First-principles data

Task: estimate the r2SCAN molecular dynamics result for the recoil ejection of SiCl from the surface of Cl-modified Si(100) (1.7 Cl atoms/nm² added to the clean p(2×2) buckled-dimer surface) (outward momentum normal to the surface imparted to the entire SiCl moiety, attached via 3 Si–Si bonds with its Si lying 1.93 Å beneath the topmost atom, 1.18 nm² simulation cell, 0 K) (remark: not checked against measurements).
Answer: kinetic energy left in the outward centre-of-mass motion of SiCl once free of the surface, estimated for a recoil of 9.227 eV 0.35 eV, kinetic energy left in the outward centre-of-mass motion of SiCl once free of the surface, estimated for a recoil of 9.757 eV 1.74 eV and kinetic energy left in the outward centre-of-mass motion of SiCl once free of the surface, estimated for a recoil of 10.91 eV 3.33 eV